DFT results

Pd on Hf's site in monoclinic HfO2 in P21/c (charge -3, spin 1/2, about C1 symmetry, nucleus: Hf with 7 O at 1.95 to 2.29 Å, 3.67 Å from the atom with the most spin) was studied in PBEsol on HSE06 geometries, where its local spin population from Voronoi analysis equals 0.011 electrons.

Within PBE0-D3(BJ)/SMD//B3LYP-D4, the reaction in which H3PO4 cleaves the Hf–N bond of Hf(OH)3-NHHf(OH)3, a model fragment of an oxidised hafnium nitride surface, in an aqueous medium (3 further explicit waters, etchant at 1 mol/L, an alternative to the lowest path found, a path on which the metal first binds the new group) (remark: this method missed its lab check; the metal has fewer neighbors than in many solids, so may react far more easily than its film; the metal may hold too few waters; ωB97M-V's barriers on metals are below measured ones; forms with a further bridge, which can be much lower, were left out) is found to have a ΔG‡(25 °C, largest rise from reactants or any earlier minimum) of 77.0 kJ/mol.

F replacing O next to F replacing O (F_{O}–F_{O}) in tetragonal ZrSiO4 in I41/amd, #141 (charge +1, spin 1/2, about C2 symmetry, nucleus: Zr with 6 O at 2.14 to 2.33 Å and 2 F at 2.32 Å, with the most spin) was studied in PBEsol on HSE06 geometries (remark: this charge is never the stable one), where its local spin population from Voronoi analysis equals 0.595 electrons.

Within r2SCAN+rVV10, the reaction In (second layer) + Si (top layer) → In (top layer) + Si (second layer) (direct exchange between the top two layers; the two bonded atoms swap places directly, with no adatom or vacancy to help) on clean Si(001)-2×1, strained by −3.0% in its plane (2.22 nm² cell) (remark: not checked against measurements; the surface rearranged as it relaxed) is found to have an Ea from an intermediate of 0.68 eV and an Ea,rev of 1.52 eV.